DFT results

[r²SCAN+rVV10] La2VTe5 (P1, triclinic): volume = 30.0 Å³ per atom
[r²SCAN+rVV10] Co2FeSe3 (P21/m, monoclinic): volume = 20.1 Å³ per atom
[r²SCAN+U] MgInMoO4 (Imma, orthorhombic): volume = 12.2 Å³ per atom
[r²SCAN] GdV (C2/c, monoclinic): volume = 23.9 Å³ per atom
[GGA-PBEsol] AcFeNi2 (R-3m, rhombohedral): volume = 18.1 Å³ per atom
[r²SCAN] SrCaAu2As2 (Pnnm): volume = 23.6 Å³ per atom
[r²SCAN] Ti3CrC (Cmcm): volume = 14.3 Å³ per atom
[r²SCAN] Cu3Os4O12 (Im-3, cubic): volume = 10.6 Å³ per atom
[r²SCAN] Ru3O4 (P-1, triclinic): volume = 10.9 Å³ per atom
[r²SCAN+rVV10] Ge2WO7 (P-1, triclinic): volume = 11.1 Å³ per atom
[r²SCAN] Sr3Lu2Fe2Nb2As2N6S (I4mm, tetragonal): volume = 16.5 Å³ per atom
[r²SCAN] YScFe2Si2 (P4/nmm, tetragonal): volume = 17.1 Å³ per atom
[HSE06+D3] NiScAlS4 (P2/c): volume = 17.1 Å³ per atom
[r²SCAN+rVV10] Cr2IrSe5 (P2/c, monoclinic): volume = 20.1 Å³ per atom
[r²SCAN+rVV10] PdCu2Sb2 (P21/c, monoclinic): volume = 17.6 Å³ per atom
[r²SCAN+rVV10] V2MoS6 (P3m1): volume = 17.7 Å³ per atom
[r²SCAN] LuAl3O6 (Cmcm): volume = 9.5 Å³ per atom
[r²SCAN] Cd3IrO6 (R-3c, rhombohedral): volume = 14.2 Å³ per atom
[r²SCAN+U] NiPd2F6 (Pbcn): volume = 12.8 Å³ per atom
[r²SCAN] AlGe2MoN5 (Cmc21, orthorhombic): volume = 10.9 Å³ per atom
[r²SCAN] Sc2RhO5 (C2/m, monoclinic): volume = 12.9 Å³ per atom
[r²SCAN] Zr2TiN2 (C2/m, monoclinic): volume = 13.5 Å³ per atom
[r²SCAN] Mg2BeO3 (Pnma, orthorhombic): volume = 8.8 Å³ per atom
[r²SCAN] LuMnCo (Imma): volume = 16.2 Å³ per atom
[r²SCAN+rVV10] Y2PtP2S (C2/m, monoclinic): volume = 23.3 Å³ per atom
[r²SCAN] Li2Nb3O3 (I4/mmm): volume = 11.6 Å³ per atom
[r²SCAN] BaCuNbS4 (I-4, tetragonal): volume = 24.5 Å³ per atom
[r²SCAN] Y2Co2Pd (I4/mmm, tetragonal): volume = 19.2 Å³ per atom
[r²SCAN+rVV10] AlTaWO7 (P21, monoclinic): volume = 10.9 Å³ per atom
[r²SCAN] K4Pt5I6Cl12 (P-1): volume = 32.0 Å³ per atom
[r²SCAN+U] Cu2ZnO3 (F222, orthorhombic): volume = 11.1 Å³ per atom
[r²SCAN] CrAu7Bi (Pm, monoclinic): volume = 19.1 Å³ per atom